| Compound | Space group | Case | Theory | Remark | Result |
|---|---|---|---|---|---|
| Al6CuRh | Fm-3m | - | SCAN | - | mean atomic volume 14.4 Å³ per atom |
| YbHgSn | P63mc | -2% biaxial strain in the (0001) plane | GGA-PBEsol | - | mean atomic volume 24.3 Å³ per atom |
| TiSeTe | P-3m1 | - | BEEF-vdW | - | lowest zone-center optical phonon frequency (negative if imaginary) 17.81 cm-1 |
| Cd4PbSe5 | Imm2 | shear strain of +1.8% between the [100] and [010] directions | GGA-PBEsol | - | total energy per atom referenced to zero strain 0.194 meV atom⁻¹; τ 0.115 GPa |
| BaCaAg2As2 | C2/m | - | HSE | - | theoretical bandgap 0.53 eV |
| CaGaAlSe2S2 | P21 | +0.8% biaxial strain in the (010) plane | GGA-PBEsol | - | mean atomic volume 24.3 Å³ per atom |
| TiKF5 | Immm | - | r2SCAN+D3(BJ)-ATM | - | mean atomic volume 17.8 Å³ per atom |
| PtIr3Nd2 | R-3m | - | MS-B86bl | - | mean atomic volume 18.2 Å³ per atom |
| CrTiZr2Hf4N4 | Imm2 | - | PET-OMat-S (machine-learned potential) | - | mean atomic volume 14.6 Å³ per atom |
| Y2H2O2SeS | Pm | - | r²SCAN | - | average distance from the Y site to its 3 nearest neighbors 2.357 Å |
| Ti3ZrHf2N6 | C2/m | +0.8% [100] uniaxial strain | GGA-PBEsol | - | theoretical bandgap 0.00 eV |
| PbSn2ZnS4 | Cm | +1.5% biaxial strain in the (100) plane | r²SCAN | - | distance from lead to the furthest atom in its first coordination sphere 3.370 Å; perpendicular strain ε⊥ along the (100) normal -1.625 % |
| YSc5WO12 | P1 | -1% biaxial strain in the (001) plane | GGA-PBEsol | - | total energy per atom referenced to zero strain 2.137 meV atom⁻¹; mean in-plane stress σ∥ (positive = tensile) -2.998 GPa |
| AlRuTi4N2 | P-6m2 | - | r²SCAN | doubtful | ab-plane electron-phonon resistivity at 300 K 55.83 micro-ohm cm; c-axis resistivity due to electron-phonon scattering at 300 K 120.7 micro-ohm cm; electron-phonon interaction constant lambda 0.667; average distance an electron travels between collisions at 300 K 2.760 nm |
| Ti2AuAs3 | P-4m2 | - | HSE | without LO-TO splitting | highest Γ-point phonon frequency 259 cm-1 |
| Hf2ZrAl6 | P6/mmm | - | revTPSS | - | average DOS within approximately ±0.2 eV of the Fermi level 0.458 states/eV per atom |